First-principles data

r²SCAN+rVV10 on rev-vdW-DF2 geometries run on adsorbate-free monoclinic HfO2(-111) surface, ordered monolayer of the carboxylic acid C7H6O2 (R-COOH → RCOO* + H*, R = phenyl, H* on a surface anion), packing density 2.29 molecules/nm², 1 per supercell (remark: not checked against measurements) finished: per-molecule reaction energy ΔE_r (from the uncoated surface and gaseous reactant, ΔE_r < 0 favorable) = -3.06 eV
BEEF-vdW on rev-vdW-DF2 geometries run on (111) face of bare copper, ordered monolayer of the alkyne C8H6 (R-C≡CH → RCC* + ½ H2, R = phenyl), packing density 3.64 molecules/nm², 1 per supercell (remark: not checked against measurements) finished: per-molecule reaction energy ΔE_r (from the uncoated surface and gaseous reactant, ΔE_r < 0 favorable) = -0.63 eV, bare-substrate work function = 4.98 eV
r²SCAN+rVV10 on rev-vdW-DF2 geometries run on (110) face of bare tungsten, ordered monolayer of the phosphonic acid C12H27O3P (R-PO(OH)2 → RPO3H* + ½ H2, R = dodecyl), packing density 3.54 molecules/nm², 1 per supercell (remark: not checked against measurements) finished: per-molecule reaction energy ΔE_r (from the uncoated surface and gaseous reactant, ΔE_r < 0 favorable) = -3.78 eV, bare-substrate work function = 5.02 eV
optB88-vdW on rev-vdW-DF2 geometries run on bare Mo(110), ordered monolayer of the amine C4H11N (R-NH2 → RNH2*, R = butyl), 3.58 molecules per nm², 1 per cell (remark: not checked against measurements) finished: per-molecule reaction energy ΔE_r (from the uncoated surface and gaseous reactant, ΔE_r < 0 favorable) = -1.51 eV
rev-vdW-DF2 run on adsorbate-free monoclinic WO3(001) surface, ordered monolayer of the carboxylic acid C3H6O2 (R-COOH → RCOO* + H*, R = ethyl, H* on a surface anion), packing density 3.69 molecules/nm², 2 per supercell (remark: not checked against measurements; protons moved, so the layer isn't quite the equation's product) finished: per-molecule reaction energy ΔE_r (from the uncoated surface and gaseous reactant, ΔE_r < 0 favorable) = -1.39 eV, reaction energy per unit area relative to the uncoated surface and gas-phase molecules (negative = favorable) = -5.1 eV/nm²
rev-vdW-DF2 run on (111) face of bare gold, ordered monolayer of the carboxylic acid C9H18O2 (R-COOH → RCOO* + ½ H2, R = octyl), packing density 3.92 molecules/nm², 2 per supercell (remark: not checked against measurements; without the herringbone reconstruction) finished: per-molecule reaction energy ΔE_r (from the uncoated surface and gaseous reactant, ΔE_r < 0 favorable) = -0.32 eV, reaction energy per unit area relative to the uncoated surface and gas-phase molecules (negative = favorable) = -1.3 eV/nm², bare-substrate work function = 5.49 eV
r²SCAN+rVV10 on rev-vdW-DF2 geometries run on (0001) face of bare cobalt, ordered monolayer of the phosphonic acid C11H23O3P (R-PO(OH)2 → RPO3H* + ½ H2, R = undec-10-enyl), packing density 3.81 molecules/nm², 1 per supercell (remark: not checked against measurements) finished: per-molecule reaction energy ΔE_r (from the uncoated surface and gaseous reactant, ΔE_r < 0 favorable) = -2.70 eV, bare-substrate work function = 5.12 eV
optB88-vdW on rev-vdW-DF2 geometries run on bare Ru(0001), ordered monolayer of the thiol C12H10S (R-SH → RS* + ½ H2, R = biphenyl-4-yl), 4.54 molecules per nm², 2 per cell (remark: not checked against measurements) finished: per-molecule reaction energy ΔE_r (from the uncoated surface and gaseous reactant, ΔE_r < 0 favorable) = -2.83 eV
rev-vdW-DF2 run on bare Cu2O(111), ordered monolayer of the thiol C11H24OS (R-SH → RS* + H*, R = 11-hydroxyundecyl, H* on a surface anion), 4.84 molecules per nm², 3 per cell (remark: not checked against measurements; a non-stoichiometric surface may be more stable; the molecules pull a cation off the surface, and may etch it) finished: per-molecule reaction energy ΔE_r (from the uncoated surface and gaseous reactant, ΔE_r < 0 favorable) = -2.65 eV, reaction energy per unit area relative to the uncoated surface and gas-phase molecules (negative = favorable) = -12.8 eV/nm²
BEEF-vdW on rev-vdW-DF2 geometries run on bare (100) surface of TiN, ordered monolayer of the phosphonic acid C2H7O3P (R-PO(OH)2 → RPO3H* + ½ H2, R = ethyl), packing density 3.2 molecules/nm², 2 per supercell (remark: not checked against measurements) finished: per-molecule reaction energy ΔE_r (from the uncoated surface and gaseous reactant, ΔE_r < 0 favorable) = -2.83 eV, bare-substrate work function = 3.14 eV
optB88-vdW on rev-vdW-DF2 geometries run on (111)-oriented silicon passivated with one hydrogen atom on each topmost atom, ordered monolayer of the alkyne C10H18 (Si-H* + R-C≡CH → Si-CH=CHR*, R = octyl), packing density 3.13 molecules/nm², 2 per supercell (remark: not checked against measurements) finished: per-molecule reaction energy ΔE_r (from the uncoated surface and gaseous reactant, ΔE_r < 0 favorable) = -2.76 eV
r²SCAN+rVV10 on rev-vdW-DF2 geometries run on Al2O3(0001) (α phase, clean surface), ordered monolayer of the carboxylic acid C9H18O2 (R-COOH → RCOO* + H*, R = octyl, H* on a surface anion), packing density 3.41 molecules/nm², 2 per supercell (remark: not checked against measurements) finished: per-molecule reaction energy ΔE_r (from the uncoated surface and gaseous reactant, ΔE_r < 0 favorable) = -2.94 eV